Computed values

* Cd2Zn2Se3Te (Pmm2): HSE06@PBE calculated energy gap 1.14 eV
* monoclinic Y2AlVO7 (Cm): HSE06 hybrid DFT calculated energy gap 4.41 eV